Task: estimate the DFT-PBEsol result for B impurity at the Σ5 (310)[001] symmetric tilt grain boundary in face-centered cubic Rh (solute coverage of one atom per 0.91 nm²) (remark: the same calculation in r2SCAN missed its lab check).
Answer: segregation energy at the most stable site, relative to an interstitial site in bulk Rh (negative = favorable segregation) -1.28 eV

Q: What does DFT-PBEsol give for H at the coincidence-site interface joining Rh(111) to TiN(001) (one impurity atom per 1.00 nm², near-coincidence match of 16:11 surface cells, in-plane rotation 4.3°, misfit accommodated by straining TiN 2.4% and -0.8%) (remark: not checked against measurements; an idealized interface, with no sites tried inside the TiN)?
A: The segregation energy at the most stable site, relative to an interstitial site in bulk Rh (negative = favorable segregation) is -0.26 eV.